{"compound": "4H-Ag(0001) slab", "space_group": "P6₃/mmc, #194", "system": "11.7 Å thick film", "method": "r²SCAN", "N(E) within ~0.2 eV of EF [states/eV per atom]": 0.278}
{"compound": "CaCdF₄(112̄0) slab", "space_group": "R3̄m, #166", "system": "7.6 Å thick film", "method": "GGA-PBEsol", "theoretical smallest direct gap [eV]": 4.212}
{"compound": "KNi₂S₂(101) slab", "space_group": "I4/mmm, #139", "system": "11.0 Å thick film", "method": "PET-OMat-S (machine-learned potential)", "E_surf [J/m²]": 0.2}
{"compound": "CuLi₂O₂", "space_group": "Immm, #71", "system": "F substituting for O (F(O)), with 25% fluorine", "method": "PBE0", "remark": "doubtful", "theoretical largest energy gap near the Fermi level [eV]": 1.089}
{"compound": "S₄TaW", "space_group": "P6̄m2, #187", "system": "vanadium substituting for Ta, on 1 of 4 sublattice sites", "method": "rev-vdW-DF2", "N(E) within ~0.4 eV of EF [states/eV per atom]": 0.348, "spin polarization near EF [%]": -1.78, "M_tot per cell [Bohr magnetons]": 0.913, "largest atomic spin magnetic moment [Bohr magnetons]": 0.547}
{"compound": "TiV₂W(110) slab", "space_group": "Fm3̄m, #225", "system": "8.7 Å thick film", "method": "GGA-PBE", "work function Φ [eV]": 4.6}
{"compound": "LuGaO3", "space_group": "C2/m", "system": "neutral Lu vacancy, 30-atom cell, from the pure elements", "method": "r²SCAN", "remark": "doubtful: it includes the strain energy of another functional's geometry", "formation energy E_f [eV]": 14.7}
{"compound": "Hf₃S₉SeZr₂", "space_group": "Cm, #8", "system": "As substituting for S (As(S)) (site 4 of 9), on 1 of 18 sublattice sites", "method": "MACE-MPA-0+D3(BJ) (machine-learned potential)", "energy of substitution [eV]": 2.4}